[DFT-r2SCAN] F_i in a-InGaZnO4 (quench rate 270 K/ps), Q = -1, fluoride ion, CN = 2, r(Ga–F) = 1.97/2.03 Å (remark: a learned potential made the glass): ω_max of the defect (harmonic, host fixed) = 418 cm-1, AIM charge q(F) of that atom = -0.81 e